DFT results

Compound  Symmetry  System  Theory  Result
trigonal Ti2SiGe3  P3m1  -  LDA  average volume per atom 18.6 A^3/atom
SnBiSbTe4  -  atomically thin sheet, isotropic in-plane strain of +1.5%  GGA-PBEsol  ionization energy 5.13 eV